Calculated properties

* tetragonal Mg6AuAg (P4/mmm), neutral silver vacancy, 32-atom cell, from the pure elements: PET-OMat-S (machine-learned potential) formation energy 1.15 eV
* rhombohedral TaTiSi2 (R-3m), neutral interstitial oxygen, 28-atom cell, from the pure elements: DFT (PBEsol) formation energy -0.32 eV
* GeSi3 (Pmn21), neutral Ge vacancy, 32-atom cell, Si-rich: DFT (LDA) formation energy 3.66 eV
* NbC (I4/mmm), neutral B interstitial, under +1.6% of biaxial strain in the (001) plane, 32-atom cell, C-rich: DFT (PBE) (remark: doubtful: it includes the strain energy of another functional's geometry) formation energy 2.92 eV